First-principles data

## Al4F3N3 [C2], +2% (001) biaxial strain
GW (G0W0 from PBEsol) results
computed band gap: 4.69 eV

## Ga2Al2PAs3 [Cm], +2% uniaxial strain along [100]
PBE+D4 results
hole mass (harmonic mean over directions): 0.180 m_e